First-principles data

| Formula | Symmetry | Case | Method | Remark | Result | experimental value |
|---|---|---|---|---|---|---|
| PdPt<sub>4</sub>Ru (110) surface | No. 123 | 3.9 Å film | MS-B86bl | - | WF 5.45 eV | - |
| As<sub>7</sub>Ga<sub>6</sub>In | No. 8 | neutral vacant Ga site (site 5 of 6), 42-atom cell, from the pure elements | PET-OMat-S (machine-learned potential) | - | formation enthalpy 2.98 eV | - |
| Cu<sub>2</sub>Li<sub>2</sub>O<sub>6</sub>Te | No. 12 | Na on the Li site, 1 in 8 | HSE | - | calculated largest eigenvalue gap in the neighborhood of the Fermi level 3.858 eV; calculated highest occupied to lowest unoccupied eigenvalue gap 3.858 eV; total spin moment per cell 0.000 Bohr magnetons; largest on-site spin moment 0.744 Bohr magnetons | - |
| ordered In<sub>0.5</sub>Ga<sub>0.25</sub>Al<sub>0.25</sub>As | No. 6 | Te on the As site (next to 1 Ga and 3 In), 1 in 16 | HSE | - | calculated largest eigenvalue gap in the neighborhood of the Fermi level 0.691 eV; calculated highest occupied to lowest unoccupied eigenvalue gap 0.000 eV | - |
| As<sub>5</sub>Cu<sub>6</sub>Sr<sub>2</sub> | No. 139 | - | r²SCAN | - | atomic volume 17.9 A^3/atom | - |
| CaLa2In9 | P4/mmm | - | DFT-LDA | - | DOS within ~0.4 eV of E<sub>F</sub> 0.504 states/eV per atom | - |
| ScCo2BSi | I4mm | - | PET-OMat-S (machine-learned potential) | - | C44 109.3 GPa; Poisson's ratio ν<sub>H</sub> in the Hill approximation 0.253; isotropic aggregate V<sub>P</sub> 7.495 km/s; transverse sound velocity v<sub>t</sub> of the polycrystalline aggregate 4.310 km/s; Debye temperature from elastic constants 625.6 K | - |
| Ca3Au4 | R-3 | - | r2SCAN+SOC | - | DOS within ~0.4 eV of E<sub>F</sub> 0.417 states/eV per atom | - |
| PdPtSi<sub>4</sub> | No. 43 | - | AM05 | doubtful: it includes the strain energy of another functional's geometry | E<sub>f</sub> -0.41 eV per atom | - |
| Al<sub>8</sub>Hf<sub>3</sub>Nb | No. 8 | Ga on the Al site (site 2 of 4), 1 in 24 | GGA-PBEsol | - | DOS within ~0.4 eV of E<sub>F</sub> 0.416 states/eV per atom | - |
| zinc blende MgSe | No. 216 | - | WC | - | effective mass of electrons 0.18 m0 | - |
| In<sub>2</sub>Mg<sub>5</sub>Sn<sub>2</sub> | No. 12 | - | GGA-PBEsol | without LO-TO splitting | highest Γ-point phonon frequency 243 1/cm | - |
| cubic O<sub>3</sub>SrTi | - | Au on the Ti site, 25% Au | LAK | doubtful: the cell's symmetry or starting geometry may have kept it from a lower structure | calculated largest eigenvalue gap in the neighborhood of the Fermi level 0.950 eV; calculated highest occupied to lowest unoccupied eigenvalue gap 0.000 eV | undoped O3SrTi (perovskite, Pm-3m): band gap 3.3 eV |
| Ga<sub>3</sub>Sr<sub>2</sub> | No. 63 | neutral vacant Ga site (site 2 of 3), 50-atom cell | GGA-PBEsol | - | DOS within ~0.4 eV of E<sub>F</sub> 0.617 states/eV per atom | - |
| AgPtRh | No. 129 | - | WC | - | DOS within ~0.4 eV of E<sub>F</sub> 0.974 states/eV per atom | - |
| kotoite-type B<sub>2</sub>Co<sub>3</sub>O<sub>6</sub> | - | Al on the Co site (site 1 of 2), 1 in 12 | HSE | not the ground state | calculated largest eigenvalue gap in the neighborhood of the Fermi level 1.933 eV; calculated highest occupied to lowest unoccupied eigenvalue gap 1.933 eV; total spin moment per cell 32 Bohr magnetons; largest on-site spin moment 2.709 Bohr magnetons | - |
| AlB2-type B<sub>2</sub>Y | - | O on the B site, 1 in 16 | SCAN | doubtful: it includes the strain energy of another functional's geometry | substitutional energy -2.38 eV | - |
| Ba<sub>6</sub>C<sub>8</sub>CoFe | No. 2 | - | r²SCAN | - | DOS within ~0.4 eV of E<sub>F</sub> 0.386 states/eV per atom; spin polarization around the Fermi energy -16.25 %; largest on-site spin moment 1.825 Bohr magnetons | - |
| N<sub>3</sub>Sc<sub>2</sub>Y | No. 63 | P on the N site (next to 2 Sc and 3 Y), 1 in 18 | r2SCAN+D3(BJ) | - | substitutional energy 2.85 eV | - |
| Ga<sub>4</sub>SrY | No. 119 | Sc on the Sr site, 1 in 5 | r²SCAN | - | cell parameter a 4.212 Å; lattice constant c 14.95 Å; average distance from the dopant site to its 12 nearest neighbors 3.142 Å; relative change in volume per atom -2.915 % | - |
| Rb2VMnF6 | Fm-3m | Ti substituting for V, 1 in 4 | HSE | - | total spin moment per cell 9 Bohr magnetons; largest on-site spin moment 4.248 Bohr magnetons | - |
| Ga<sub>3</sub>PdSc<sub>4</sub> | No. 123 | - | GGA-PBEsol | without LO-TO splitting | highest Γ-point phonon frequency 254 1/cm | - |
| In<sub>7</sub>Pd<sub>3</sub> | No. 229 | Bi on the Pd site, 1 in 12 | r²SCAN | - | cell parameter a 9.608 Å; average distance from the dopant site to its 9 nearest neighbors 3.127 Å; relative change in volume per atom 3.483 % | - |
| Fe2P2O7 | - | (010) film, about 12 Å thick | PBEsol+DMFT | - | largest local d moment surviving at long times in the paramagnet 3.869 Bohr magnetons; largest instantaneous d-electron local moment 3.886 Bohr magnetons | - |
| Zn5SSe3Te | R3m | - | GGA-PBEsol | without LO-TO splitting | highest Γ-point phonon frequency 317 1/cm | - |
| Pd<sub>3</sub>S<sub>4</sub>Y | No. 223 | Br on the S site, 1 in 16 | r²SCAN | - | cell parameter a 6.711 Å; average distance from the dopant site to its 3 nearest neighbors 2.506 Å; relative change in volume per atom 1.643 % | - |
| CaIn<sub>4</sub>Zn | No. 63 | - | GGA-PBEsol | - | E<sub>f</sub> -0.22 eV per atom | - |
| Au<sub>5</sub>La | No. 191 | Zn on the Au site (6-fold site), 3.33% Zn | r²SCAN | - | cell parameter a 5.599 Å; lattice constant c 4.642 Å; average distance from the dopant site to its 6 nearest neighbors 2.703 Å; relative change in volume per atom -0.403 % | - |
| B11 TiAu | P4/nmm | - | revTPSS | - | DOS within ~0.4 eV of E<sub>F</sub> 0.570 states/eV per atom | - |
| AtCoO<sub>6</sub>Sr | No. 149 | - | PET-MAD-S 1.6 (machine-learned potential) | - | bulk elastic modulus 99 GPa | - |
| InOSc<sub>3</sub> | No. 166 | - | DFT-LDA | - | DOS within ~0.4 eV of E<sub>F</sub> 0.703 states/eV per atom | - |
| C<sub>2</sub>CrTi | No. 194 | Si on the C site, 1 in 16 | HSE | - | DOS within ~0.4 eV of E<sub>F</sub> 0.201 states/eV per atom | - |